Calculated properties

PBEsol ΔSCF on r²SCAN+rVV10 geometries predicts that a surface Ru atom (bonded to H and 9 Ru; level with the adsorbate-free surface's top heavy atom; one of 3 alike) beside reacted HBr (split into Br (on Ru) and H (on Ru)) on bare Ru(0001) (coverage 0.99 per nm²) (remark: other products may be lower) has a core-level Ru 3d5/2 binding energy (from the Fermi level, calibrated to one measured line) of 279.70 eV and a core-level Ru 3d5/2 binding-energy shift (relative to the substrate's own line) of -0.29 eV.
r²SCAN ΔSCF on r²SCAN+rVV10 geometries predicts that a Ru atom (bonded to 6 C, and to Al of the surface) of intact adsorbed (benzene)(1,3-cyclohexadiene)ruthenium on pristine RuAl (110) facet (areal coverage of 1.00 per square nanometer) (remark: its lab check passed, but had no case like this; partly dissociated, with a bond stretched by over 18%; its calibration, in a metal, may not carry over; at best metastable, as a reacted form is lower; less sure for a transition metal in a compound) has a core-level Ru 3d5/2 binding energy (from the Fermi level, calibrated to one measured line) of 280.10 eV.